Simulation summary

At the LDA on r2SCAN+rVV10 geometries level, a free-standing HfO2 slab (parent phase: polar orthorhombic Pca21, orientation: (010), cation layers: 6) (polar axis [001], HCl-covered surfaces (1 HCl/26 Å² each)) (remark: not checked against measurements; sensitive to the arrangement of H) shows an absolute vacuum-level difference between the two surfaces of 0.00 eV. At the LDA on r2SCAN+rVV10 geometries level, a slab model of the tetragonal Hf0.5Zr0.5O2 (001) surface (P42/nmc, free-standing, 6 cation layers) (indices defined for lattice constants 3.6, 3.6, 5.2 Å, hafnium and zirconium occupying alternate planes, double-sided adsorption with 3 H2O per side in a 26 Å² cell) (remark: not checked against measurements; the film left that phase as it relaxed, and what it became depends on the search; some molecules are loosely bound and turn easily; sensitive to the arrangement of H) shows an absolute vacuum-level difference between the two surfaces of 0.00 eV. According to LDA on r2SCAN+rVV10 geometries, a free-standing (111) slab of monoclinic (P21/c) ZrO2 with 3 cation layers (surface loading of 4 H2O for every 49 Å² of each face) (remark: not checked against measurements; sensitive to the arrangement of H) has an absolute vacuum-level difference between the two surfaces of 0.00 eV.